crystal, space group, system, method, remark, result
GaTi5Sb2, I4/mcm, -, PBEsol, -, lowest zone-centre optic mode frequency (negative when imaginary) 87.87 cm⁻¹
AlYN2(0 1 0) slab, Pna21, 14.0 Å film, HSE06, -, theoretical band gap Eg 3.06 eV
Y4CaBaO8, F-43m, -, PBEsol, -, bulk modulus 115 GPa
PbIn2HgCl4(0 1 0) slab, C2/m, 10.8 Å film, PBEsol, -, electron affinity (EA) 3.57 eV
GaLa2Ag3O6, C2/m, -, PBEsol, -, average electron effective mass 0.64 m_e
Sb6STe8, Cm, "atomically thin sheet, 1 layer", r2SCAN+D3(BJ), doubtful, electron affinity (EA) 4.35 eV
Ca2SCl2, P-3m1, -, HSE06+D3, -, lattice parameter along the a axis 4.067 Å; cell length c 9.140 Å; density 2.323 g/cc; average nearest-neighbor distance 2.758 Å; average bond length from S to its 6 closest atoms 2.864 Å
TiZrGe2O8(1 0 0) slab, Cmm2, 9.6 Å film, HISS, -, electron affinity (EA) 5.52 eV
copper(II) hexafluorozirconate(1 0 0) slab, C2/m, 8.6 Å film, SevenNet-0 (machine-learned potential), -, specific surface energy 0.52 J m⁻²
Ga2S2Se, I41md, "point defect Sn_{Ga}, 1 in 12", LDA, -, total spin moment per cell 1 μB; highest spin magnetic moment among all atomic sites 0.327 μB
Ga2ZnLa2, C2/m, "neutral point defect Va_{Ga} (9-fold site), 30-atom cell", r2SCAN, -, maximum displacement of a host atom from its unrelaxed position 0.157 Å
Ag7Au4Sb(1 0 0) slab, C2/m, 13.0 Å film, r2SCAN, -, DOS near EF (about ±0.2 eV) 0.261 states/eV per atom
PbMn2Sc2Si, Imma, -, r2SCAN, -, magnetic moment per atom 1.25 μ_B/atom
In6TeS3Se2, Cm, -, rev-vdW-DF2, -, directional harmonic mean hole mass ⟨1/mh*⟩⁻¹ 0.121 m_e
Cd5ZnHg4S6Te4, Cm, -, r2SCAN, -, mixing energy relative to Hg2Cd3S3Te2 and Hg2Zn3S3Te2 in the R3m structure -10.91 meV per atom
Ga3Rh2RuSc3, P-62m, "neutral point defect Va_{Sc}, 27-atom cell, from the pure elements", PBEsol, -, ΔEf 3.34 eV